First-principles data

H interstitial defect in a low-density amorphous InGaZnO₄ network (4.75 g cm⁻³), realization no. 3 of the 168-atom cell
functional: DD-PBE0 + transition-state theory with r2SCAN prefactors
remark: a learned potential made the glass; the activation energy is too high, to judge by measurements
activation energy of diffusion for the defect in the +1 charge state, 100–400 °C: 1.67 eV
log10 of the Arrhenius prefactor of the diffusivity in cm²/s for charge +1 between 100 and 400 °C: -1.6

NH₂ on CH₃-passivated amorphous SiO₂ with 4.1 Si-bound CH₃ groups per square nanometre, associative (non-dissociative) adsorption at 0.69 nm⁻²
functional: HSE06-D3//r2SCAN+rVV10
remark: not checked against measurements; one small patch, and a learned potential made the glass
binding energy to the surface (negative if bound): -0.37 eV